Computed values

formula, symmetry, case, theory, remark, result
amorphous InGaZnO4 of low density (5.24 g/cm³), -, "In atom (with a share of the trapped electrons; neighbours O at 2.08, 2.12 and 2.15 Å; nearest metal In at 2.96 Å; 5.43 Å from the defect) at interstitial H (charge -1; as a hydroxyl; nearest metals Ga at 2.5 Å, In at 2.6 Å, Zn at 2.8 Å, In at 3.0 Å and In at 3.1 Å)", HSE06 ΔSCF on r2SCAN geometries, "not checked against measurements; a learned potential made the glass; metals trap two of the electrons, and in HSE06 such forms are almost never as stable as charge +1; without the cell's charged background, about 0.2 eV higher per unit of positive charge", In 3d BE shift vs. mean In BE of the defect-free film -0.53 eV
α-Al2O3, R-3c, "C dopant on an Al site (C_Al), charge 0, spin 1/2, about C3 symmetry, nucleus: Al with 6 O at 1.83 to 2.12 Å, 3.17 Å from the atom with the most spin, mean of 3 alike", PBEsol on HSE06 geometries, the isotropic part lacks core polarization, isotropic component of the aluminum-27 hyperfine interaction 19.6 MHz; ²⁷Al anisotropic hyperfine constant b (A∥ = a + 2b) 1.62 MHz
antipolar orthorhombic Pbca ZrO2 with a dysprosium cation fraction of 6.25% and a compensating oxygen-vacancy concentration of 1.56% of O sites, -, "relaxed lattice parameters and positions (zero stress), one Zr30Dy2O63 SQS, no configurational averaging", r2SCAN+rVV10, -, V per cation 34.04 Å3
Cu, Fm-3m, "pair of substitutional Mg and Cl atoms on the Cu sublattice, 108-site cell, d_pair = 4.42 Å, site-to-site distance 4.37 Å, 2 host neighbors in common", DFT-r2SCAN, -, minimum Cl-Cu distance 2.60 Å; Cl off-site displacement 0.02 Å
unimolecular decomposition of NbO2F(g) to NbO2(g) and F(g), -, -, ωB97M-V//ωB97X-D3(BJ), not checked against measurements, "bond strength (BDE, 0 K) 6.16 eV"
amorphous SiBCN containing 8 atomic percent hydrogen (modeled as Si28B24N54C8H10), -, "reaction B-N + H2 → B-H + H-N of one molecule with one B-N bond, scission of a representative 1.49 Å B–N bond, attacked B attached to 2 N and 1 C, leaving-group N to 1 B and 2 Si at 104° and 129° relative to the scissile bond", rev-vdW-DF2 on r2SCAN+rVV10 geometries, the same calculation in r2SCAN+rVV10 missed its lab check on reaction energies; the glass is a bond-switching model; this glass's gap and easiest reactions may be those of defects, "ΔrE relative to the infinitely separated molecule and glass, negative if exoergic 0.37 eV"
Al1 Cu3, Pmmn, "copper–aluminum divacancy, axes labelled so that a is shorter than b", DFT-PBEsol, the same calculation in r2SCAN missed its lab check on diffusion in compounds; its lowest form is 2 × Cu vacancy plus Cu on Al's site, effective E_f of the defect in stoichiometric material at 300 °C 2.38 eV
gas-phase dissociative electron attachment e⁻ + MoMeCl3 → MoMeCl2 + Cl⁻, -, -, B2GP-PLYP-D3(BJ)//ωB97X-D3(BJ), not checked against measurements, 0 K thermochemical threshold energy 0.33 eV